Holes in Sr2ZnPN [P21/m] was studied in r2SCAN + spin-orbit coupling, where its thermopower at 600 K for a doping level of 1e+18 cm⁻³ equals 567 μV K⁻¹, its thermopower at 600 K for a doping level of 1e+19 cm⁻³ equals 370 μV K⁻¹, its thermopower at 600 K for a doping level of 1e+20 cm⁻³ equals 183 μV K⁻¹ and its thermopower at 600 K for a doping level of 1e+21 cm⁻³ equals 32 μV K⁻¹.
Within r2SCAN + spin-orbit coupling, holes in the valence band of orthorhombic BaErCuS<sub>3</sub> [Cmcm, No. 63] is found to have a thermopower at 600 K for a doping level of 1e+18 cm⁻³ of 642 μV K⁻¹, a thermopower at 600 K for a doping level of 1e+19 cm⁻³ of 444 μV K⁻¹, a thermopower at 600 K for a doping level of 1e+20 cm⁻³ of 259 μV K⁻¹ and a thermopower at 600 K for a doping level of 1e+21 cm⁻³ of 115 μV K⁻¹.
Within r2SCAN + spin-orbit coupling, holes in the valence band of monoclinic K<sub>2</sub>C<sub>2</sub>O<sub>4</sub>·H<sub>2</sub>O [C2/c, No. 15] (remark: The holes are so heavy that they may hop rather than move in bands, which the calculation assumes) is found to have a thermopower at 600 K for a doping level of 1e+18 cm⁻³ of 831 μV K⁻¹, a thermopower at 600 K for a doping level of 1e+19 cm⁻³ of 632 μV K⁻¹, a thermopower at 600 K for a doping level of 1e+20 cm⁻³ of 434 μV K⁻¹ and a thermopower at 600 K for a doping level of 1e+21 cm⁻³ of 236 μV K⁻¹.
Negative charge carriers (e⁻) in monoclinic La<sub>2</sub>YInO<sub>6</sub> [P2<sub>1</sub>/c, No. 14] was studied in HSE06 + spin-orbit coupling, where its thermopower at 600 K for a doping level of 1e+18 cm⁻³ equals -487 μV K⁻¹, its thermopower at 600 K for a doping level of 1e+19 cm⁻³ equals -292 μV K⁻¹ and its thermopower at 600 K for a doping level of 1e+20 cm⁻³ equals -122 μV K⁻¹.
Holes in the valence band of rhombohedral Bi<sub>3</sub>O<sub>4</sub>F [R-3m, No. 166] was studied in r2SCAN + spin-orbit coupling, where its thermopower at 600 K for a doping level of 1e+18 cm⁻³ equals 802 μV K⁻¹, its thermopower at 600 K for a doping level of 1e+19 cm⁻³ equals 603 μV K⁻¹, its thermopower at 600 K for a doping level of 1e+20 cm⁻³ equals 406 μV K⁻¹ and its thermopower at 600 K for a doping level of 1e+21 cm⁻³ equals 211 μV K⁻¹.
Holes in Pt5AlP [P4/mmm] was studied in r2SCAN + spin-orbit coupling (remark: The undoped crystal's own electrons and holes change the coefficient by 10 μV/K or more up to 10²⁰ per cm³ at 300 K, up to 10²¹ at 600 K and up to 10²¹ at 900 K, and the second set's often at heavier doping and lower temperature too. Those values, of which some even have their sign reversed, hang on the overlap, and on giving electrons and holes the same relaxation time. r2SCAN can close a real gap. HSE06 gives these bands no gap), where its thermopower at 600 K for a doping level of 1e+18 cm⁻³ equals -2 μV K⁻¹, its thermopower at 600 K for a doping level of 1e+19 cm⁻³ equals -2 μV K⁻¹, its thermopower at 600 K for a doping level of 1e+20 cm⁻³ equals -1 μV K⁻¹ and its thermopower at 600 K for a doping level of 1e+21 cm⁻³ equals 8 μV K⁻¹.
Negative charge carriers (e⁻) in monoclinic CdSeO<sub>4</sub>·H<sub>2</sub>O [P2<sub>1</sub>/c, No. 14] was studied in HSE06 + spin-orbit coupling, where its thermopower at 600 K for a doping level of 1e+18 cm⁻³ equals -476 μV K⁻¹, its thermopower at 600 K for a doping level of 1e+19 cm⁻³ equals -281 μV K⁻¹ and its thermopower at 600 K for a doping level of 1e+20 cm⁻³ equals -112 μV K⁻¹.
Negative charge carriers (e⁻) in trigonal HgAs<sub>2</sub> [P-3m1, No. 164] was studied in r2SCAN + spin-orbit coupling (remark: The undoped crystal's own electrons and holes change the coefficient by 10 μV/K or more up to 10¹⁸ per cm³ at 300 K, up to 10¹⁹ at 600 K and up to 10²⁰ at 900 K, and the second set's often at heavier doping and lower temperature too. Those values hang on the gap, and on giving electrons and holes the same relaxation time. r2SCAN usually makes a gap too narrow. HSE06 gives these bands a gap of 0.26 eV), where its thermopower at 600 K for a doping level of 1e+18 cm⁻³ equals -84 μV K⁻¹, its thermopower at 600 K for a doping level of 1e+19 cm⁻³ equals -194 μV K⁻¹, its thermopower at 600 K for a doping level of 1e+20 cm⁻³ equals -180 μV K⁻¹ and its thermopower at 600 K for a doping level of 1e+21 cm⁻³ equals -68 μV K⁻¹.
Negative charge carriers (e⁻) in triclinic CuZn<sub>3</sub>InS<sub>5</sub> [P1, No. 1] was studied in r2SCAN + spin-orbit coupling, where its thermopower at 600 K for a doping level of 1e+18 cm⁻³ equals -372 μV K⁻¹, its thermopower at 600 K for a doping level of 1e+19 cm⁻³ equals -187 μV K⁻¹ and its thermopower at 600 K for a doping level of 1e+20 cm⁻³ equals -61 μV K⁻¹.
Holes in double perovskite LiBa2ReO6 [Fm-3m] was studied in HSE06 + spin-orbit coupling, where its thermopower at 600 K for a doping level of 1e+18 cm⁻³ equals 842 μV K⁻¹, its thermopower at 600 K for a doping level of 1e+19 cm⁻³ equals 643 μV K⁻¹, its thermopower at 600 K for a doping level of 1e+20 cm⁻³ equals 445 μV K⁻¹ and its thermopower at 600 K for a doping level of 1e+21 cm⁻³ equals 247 μV K⁻¹.
Within HSE06 + spin-orbit coupling, holes in the valence band of monoclinic SrGaF<sub>5</sub> [C2/c, No. 15] (remark: The holes are so heavy that they may hop rather than move in bands, which the calculation assumes) is found to have a thermopower at 600 K for a doping level of 1e+18 cm⁻³ of 874 μV K⁻¹, a thermopower at 600 K for a doping level of 1e+19 cm⁻³ of 675 μV K⁻¹, a thermopower at 600 K for a doping level of 1e+20 cm⁻³ of 477 μV K⁻¹ and a thermopower at 600 K for a doping level of 1e+21 cm⁻³ of 279 μV K⁻¹.
Holes in the valence band of orthorhombic BaYCuSe<sub>3</sub> [Cmcm, No. 63] was studied in r2SCAN + spin-orbit coupling (remark: The undoped crystal's own electrons and holes change the coefficient by 10 μV/K or more up to 10¹⁸ per cm³ at 900 K, and the second set's often at heavier doping and lower temperature too. Those values hang on the gap, and on giving electrons and holes the same relaxation time. r2SCAN usually makes a gap too narrow. HSE06 gives these bands a gap of 1.68 eV), where its thermopower at 600 K for a doping level of 1e+18 cm⁻³ equals 584 μV K⁻¹, its thermopower at 600 K for a doping level of 1e+19 cm⁻³ equals 388 μV K⁻¹, its thermopower at 600 K for a doping level of 1e+20 cm⁻³ equals 212 μV K⁻¹ and its thermopower at 600 K for a doping level of 1e+21 cm⁻³ equals 87 μV K⁻¹.
Within HSE06 + spin-orbit coupling, negative charge carriers (e⁻) in orthorhombic BiScO<sub>3</sub> [Pnma, No. 62] is found to have a thermopower at 600 K for a doping level of 1e+18 cm⁻³ of -739 μV K⁻¹, a thermopower at 600 K for a doping level of 1e+19 cm⁻³ of -541 μV K⁻¹, a thermopower at 600 K for a doping level of 1e+20 cm⁻³ of -345 μV K⁻¹ and a thermopower at 600 K for a doping level of 1e+21 cm⁻³ of -159 μV K⁻¹.
Within HSE06 + spin-orbit coupling, holes in GaSiTe [R-3m] is found to have a thermopower at 600 K for a doping level of 1e+18 cm⁻³ of 452 μV K⁻¹, a thermopower at 600 K for a doping level of 1e+19 cm⁻³ of 259 μV K⁻¹ and a thermopower at 600 K for a doping level of 1e+20 cm⁻³ of 102 μV K⁻¹.
Holes in the valence band of tetragonal Ag<sub>2</sub>AlBO<sub>4</sub> [I-4, No. 82] was studied in HSE06 + spin-orbit coupling (remark: The holes are so heavy that they may hop rather than move in bands, which the calculation assumes), where its thermopower at 600 K for a doping level of 1e+18 cm⁻³ equals 866 μV K⁻¹, its thermopower at 600 K for a doping level of 1e+19 cm⁻³ equals 668 μV K⁻¹, its thermopower at 600 K for a doping level of 1e+20 cm⁻³ equals 470 μV K⁻¹ and its thermopower at 600 K for a doping level of 1e+21 cm⁻³ equals 270 μV K⁻¹.
Within r2SCAN + spin-orbit coupling, holes in ZnGa3ON3 [P1] is found to have a thermopower at 600 K for a doping level of 1e+18 cm⁻³ of 723 μV K⁻¹, a thermopower at 600 K for a doping level of 1e+19 cm⁻³ of 525 μV K⁻¹, a thermopower at 600 K for a doping level of 1e+20 cm⁻³ of 331 μV K⁻¹ and a thermopower at 600 K for a doping level of 1e+21 cm⁻³ of 158 μV K⁻¹.
Within r2SCAN + spin-orbit coupling, holes in CuGe2P3 [Cc] (remark: The undoped crystal's own electrons and holes change the coefficient by 10 μV/K or more up to 10¹⁸ per cm³ at 300 K, up to 10¹⁹ at 600 K and up to 10²⁰ at 900 K, and the second set's often at heavier doping and lower temperature too. Those values, of which some even have their sign reversed, hang on the gap, and on giving electrons and holes the same relaxation time. r2SCAN usually makes a gap too narrow. HSE06 gives these bands a gap of 0.64 eV) is found to have a thermopower at 600 K for a doping level of 1e+18 cm⁻³ of 29 μV K⁻¹, a thermopower at 600 K for a doping level of 1e+19 cm⁻³ of 234 μV K⁻¹, a thermopower at 600 K for a doping level of 1e+20 cm⁻³ of 171 μV K⁻¹ and a thermopower at 600 K for a doping level of 1e+21 cm⁻³ of 62 μV K⁻¹.
Negative charge carriers (e⁻) in triclinic Sn<sub>2</sub>GeF<sub>6</sub> [P-1, No. 2] was studied in HSE06 + spin-orbit coupling, where its thermopower at 600 K for a doping level of 1e+18 cm⁻³ equals -622 μV K⁻¹, its thermopower at 600 K for a doping level of 1e+19 cm⁻³ equals -424 μV K⁻¹, its thermopower at 600 K for a doping level of 1e+20 cm⁻³ equals -234 μV K⁻¹ and its thermopower at 600 K for a doping level of 1e+21 cm⁻³ equals -82 μV K⁻¹.
Within HSE06 + spin-orbit coupling, holes in the valence band of rock-salt AgBr is found to have a thermopower at 600 K for a doping level of 1e+18 cm⁻³ of 748 μV K⁻¹, a thermopower at 600 K for a doping level of 1e+19 cm⁻³ of 550 μV K⁻¹, a thermopower at 600 K for a doping level of 1e+20 cm⁻³ of 358 μV K⁻¹ and a thermopower at 600 K for a doping level of 1e+21 cm⁻³ of 190 μV K⁻¹.
Holes in the valence band of monoclinic NH<sub>4</sub>VO<sub>2</sub>(SO<sub>4</sub>)·3H<sub>2</sub>O [P2<sub>1</sub>, No. 4] was studied in HSE06 + spin-orbit coupling (remark: The holes are so heavy that they may hop rather than move in bands, which the calculation assumes), where its thermopower at 600 K for a doping level of 1e+18 cm⁻³ equals 822 μV K⁻¹, its thermopower at 600 K for a doping level of 1e+19 cm⁻³ equals 623 μV K⁻¹, its thermopower at 600 K for a doping level of 1e+20 cm⁻³ equals 425 μV K⁻¹ and its thermopower at 600 K for a doping level of 1e+21 cm⁻³ equals 224 μV K⁻¹.
Within r2SCAN + spin-orbit coupling, negative charge carriers (e⁻) in trigonal Cu<sub>2</sub>InGaO<sub>4</sub> [P-3m1, No. 164] (remark: The undoped crystal's own electrons and holes change the coefficient by 10 μV/K or more up to 10¹⁹ per cm³ at 900 K, and the second set's often at heavier doping and lower temperature too. Those values hang on the gap, and on giving electrons and holes the same relaxation time. r2SCAN usually makes a gap too narrow. HSE06 gives these bands a gap of 1.86 eV) is found to have a thermopower at 600 K for a doping level of 1e+18 cm⁻³ of -486 μV K⁻¹, a thermopower at 600 K for a doping level of 1e+19 cm⁻³ of -295 μV K⁻¹ and a thermopower at 600 K for a doping level of 1e+20 cm⁻³ of -122 μV K⁻¹.
Within HSE06 + spin-orbit coupling, negative charge carriers (e⁻) in orthorhombic LiZnPO<sub>4</sub>·H<sub>2</sub>O [Pna2<sub>1</sub>, No. 33] is found to have a thermopower at 600 K for a doping level of 1e+18 cm⁻³ of -502 μV K⁻¹, a thermopower at 600 K for a doping level of 1e+19 cm⁻³ of -306 μV K⁻¹ and a thermopower at 600 K for a doping level of 1e+20 cm⁻³ of -130 μV K⁻¹.
Within HSE06 + spin-orbit coupling, electrons in Ba3Sn2O7 [Cmmm] is found to have a thermopower at 600 K for a doping level of 1e+18 cm⁻³ of -441 μV K⁻¹, a thermopower at 600 K for a doping level of 1e+19 cm⁻³ of -248 μV K⁻¹ and a thermopower at 600 K for a doping level of 1e+20 cm⁻³ of -90 μV K⁻¹.
Within HSE06 + spin-orbit coupling, holes in the valence band of orthorhombic LiBr·H<sub>2</sub>O [Cmcm, No. 63] is found to have a thermopower at 600 K for a doping level of 1e+18 cm⁻³ of 798 μV K⁻¹, a thermopower at 600 K for a doping level of 1e+19 cm⁻³ of 600 μV K⁻¹, a thermopower at 600 K for a doping level of 1e+20 cm⁻³ of 402 μV K⁻¹ and a thermopower at 600 K for a doping level of 1e+21 cm⁻³ of 212 μV K⁻¹.
Within HSE06 + spin-orbit coupling, holes in the valence band of orthorhombic Ca<sub>2</sub>Nb<sub>2</sub>O<sub>7</sub> [Cmc2<sub>1</sub>, No. 36] is found to have a thermopower at 600 K for a doping level of 1e+18 cm⁻³ of 743 μV K⁻¹, a thermopower at 600 K for a doping level of 1e+19 cm⁻³ of 544 μV K⁻¹, a thermopower at 600 K for a doping level of 1e+20 cm⁻³ of 346 μV K⁻¹ and a thermopower at 600 K for a doping level of 1e+21 cm⁻³ of 153 μV K⁻¹.
Holes in the valence band of cubic Nb<sub>3</sub>Sb<sub>2</sub>Te<sub>5</sub> [I-43m, No. 217] was studied in r2SCAN + spin-orbit coupling (remark: The undoped crystal's own electrons and holes change the coefficient by 10 μV/K or more up to 10¹⁹ per cm³ at 900 K, and the second set's often at heavier doping and lower temperature too. Those values hang on the gap, and on giving electrons and holes the same relaxation time. r2SCAN usually makes a gap too narrow. HSE06 gives these bands a gap of 1.17 eV), where its thermopower at 600 K for a doping level of 1e+18 cm⁻³ equals 716 μV K⁻¹, its thermopower at 600 K for a doping level of 1e+19 cm⁻³ equals 519 μV K⁻¹, its thermopower at 600 K for a doping level of 1e+20 cm⁻³ equals 321 μV K⁻¹ and its thermopower at 600 K for a doping level of 1e+21 cm⁻³ equals 132 μV K⁻¹.
Negative charge carriers (e⁻) in monoclinic Ba<sub>2</sub>LaTaO<sub>6</sub> [C2/m, No. 12] was studied in r2SCAN + spin-orbit coupling, where its thermopower at 600 K for a doping level of 1e+18 cm⁻³ equals -684 μV K⁻¹, its thermopower at 600 K for a doping level of 1e+19 cm⁻³ equals -486 μV K⁻¹, its thermopower at 600 K for a doping level of 1e+20 cm⁻³ equals -291 μV K⁻¹ and its thermopower at 600 K for a doping level of 1e+21 cm⁻³ equals -128 μV K⁻¹.
Electrons in Ba2MgUO6 [Fm-3m] was studied in HSE06 + spin-orbit coupling (remark: The electrons are so heavy that they may hop rather than move in bands, which the calculation assumes), where its thermopower at 600 K for a doping level of 1e+18 cm⁻³ equals -821 μV K⁻¹, its thermopower at 600 K for a doping level of 1e+19 cm⁻³ equals -623 μV K⁻¹, its thermopower at 600 K for a doping level of 1e+20 cm⁻³ equals -424 μV K⁻¹ and its thermopower at 600 K for a doping level of 1e+21 cm⁻³ equals -220 μV K⁻¹.
Within HSE06 + spin-orbit coupling, holes in CaAsO3 [P-1] is found to have a thermopower at 600 K for a doping level of 1e+18 cm⁻³ of 756 μV K⁻¹, a thermopower at 600 K for a doping level of 1e+19 cm⁻³ of 557 μV K⁻¹, a thermopower at 600 K for a doping level of 1e+20 cm⁻³ of 359 μV K⁻¹ and a thermopower at 600 K for a doping level of 1e+21 cm⁻³ of 160 μV K⁻¹.
Within HSE06 + spin-orbit coupling, electrons in GaS [R-3m] is found to have a thermopower at 600 K for a doping level of 1e+18 cm⁻³ of -627 μV K⁻¹, a thermopower at 600 K for a doping level of 1e+19 cm⁻³ of -429 μV K⁻¹, a thermopower at 600 K for a doping level of 1e+20 cm⁻³ of -237 μV K⁻¹ and a thermopower at 600 K for a doping level of 1e+21 cm⁻³ of -90 μV K⁻¹.
Within r2SCAN + spin-orbit coupling, holes in the valence band of monoclinic TlBSe<sub>3</sub> [Cc, No. 9] (remark: The undoped crystal's own electrons and holes change the coefficient by 10 μV/K or more up to 10¹⁸ per cm³ at 900 K, and the second set's often at heavier doping and lower temperature too. Those values hang on the gap, and on giving electrons and holes the same relaxation time. r2SCAN usually makes a gap too narrow. HSE06 gives these bands a gap of 1.56 eV) is found to have a thermopower at 600 K for a doping level of 1e+18 cm⁻³ of 624 μV K⁻¹, a thermopower at 600 K for a doping level of 1e+19 cm⁻³ of 426 μV K⁻¹, a thermopower at 600 K for a doping level of 1e+20 cm⁻³ of 232 μV K⁻¹ and a thermopower at 600 K for a doping level of 1e+21 cm⁻³ of 76 μV K⁻¹.
Within r2SCAN + spin-orbit coupling, electrons in SnGeTe2 [R3m] (remark: The undoped crystal's own electrons and holes change the coefficient by 10 μV/K or more up to 10²⁰ per cm³ at 300 K, up to 10²⁰ at 600 K and up to 10²⁰ at 900 K, and the second set's often at heavier doping and lower temperature too. Those values hang on the overlap, and on giving electrons and holes the same relaxation time. r2SCAN can close a real gap. HSE06 gives these bands a gap of 0.05 eV) is found to have a thermopower at 600 K for a doping level of 1e+18 cm⁻³ of -86 μV K⁻¹, a thermopower at 600 K for a doping level of 1e+19 cm⁻³ of -99 μV K⁻¹, a thermopower at 600 K for a doping level of 1e+20 cm⁻³ of -157 μV K⁻¹ and a thermopower at 600 K for a doping level of 1e+21 cm⁻³ of -79 μV K⁻¹.